DFT results

Crystal & Space group & Method & Largest atomic magnetic moment [μB] & μ_0M [T] & min(E_non-FM) − E_FM [meV per magnetic atom] \\
\hline
rubidium magnesium cobalt fluoride (Rb2MgCoF6) & P4/mmm & r2SCAN+U & 2.64 & 0.00 & -31 \\